* CuPtMo2 (space group Pmm2): HSE06 theoretical energy band gap 0.00 eV